B2 AuMg by DFT-LDA -> D(E) averaged from about 0.2 eV below to about 0.2 eV above E_F 0.289 states/eV per atom, average Fermi velocity 13.36 10⁵ m/s
tetragonal BaLa2Cu2O6 (space group I4/mmm, #139) by DFT (PBE) -> D(E) averaged from about 0.4 eV below to about 0.4 eV above E_F 0.215 states/eV per atom
alpha-titanium, +1.5% biaxial strain in the (0001) plane by DFT (PBE) (remark: without LO-TO splitting) -> maximum zone-center phonon frequency (no LO-TO splitting) 192 cm-1
ScGe2SbS5, isolated sheet, +0.5% biaxial strain in its plane by PBEsol+SOC -> calculated E_g (direct) 0.704 eV
Cs3ZnBr5 (space group I4/mcm), -4.5% biaxial strain in the (001) plane by r2SCAN meta-GGA -> calculated band gap E_g 4.40 eV
orthorhombic BaSi6N8 (space group Imm2, #44) by PET-MAD-S 1.6 (machine-learned potential) -> atomic volume 12.0 Å³/atom
CuAu-I Ga0.5Al0.5As by MACE-MPA-0 (machine-learned potential) -> ΔH_f -0.42 eV atom⁻¹
orthorhombic BaSnHf2O6 (space group Pmm2, #25), +0.8% biaxial strain in the (001) plane by r2SCAN meta-GGA -> CBM effective mass 0.90 m₀
triclinic Ca2ZrVO6 (space group P-1, #2) by PBE+U -> net magnetization 0.00 μB/atom
Mn2Co2N (space group P4/mmm) by PET-OMat-S (machine-learned potential) -> second-order elastic constant C44 56.67 GPa, isotropic Poisson ratio (VRH) 0.293, aggregate compressional wave velocity V_P 5.600 km s⁻¹, shear sound speed (polycrystalline) 3.031 km s⁻¹, Debye temperature derived from elastic moduli 457.6 K
HfSnSe4 (space group P-4m2) by r2SCAN meta-GGA (remark: doubtful: it includes the strain energy of another functional's geometry) -> ΔH_f -0.70 eV atom⁻¹
A15 Mo3Os (space group Pm-3n, #223), +1.2% biaxial strain in the (001) plane by PET-OMat-S (machine-learned potential) (remark: without LO-TO splitting) -> maximum zone-center phonon frequency (no LO-TO splitting) 264 cm-1
triclinic KMnSiO4 (space group P1, #1) by r2SCAN meta-GGA -> net magnetization 0.57 μB/atom
hexagonal CoZn (space group P-6m2, #187), +1.5% biaxial strain in the (0001) plane by CHGNet 0.3.0 (machine-learned potential) (remark: without LO-TO splitting) -> maximum zone-center phonon frequency (no LO-TO splitting) 257 cm-1
cubic Cs3YBr6 (space group Fm-3m, #225) by DFT (PBEsol) -> ΔH_f -1.96 eV atom⁻¹
trigonal ordered Cd0.5Zn0.5S (space group P3m1, #156), +1.5% biaxial strain in the (11-20) plane by MACE-MPA-0+D3(BJ) (machine-learned potential) -> energy relative to the unstrained structure 3.235 meV per atom, direction-averaged in-plane stress σ_ip (positive for tension) 1.561 GPa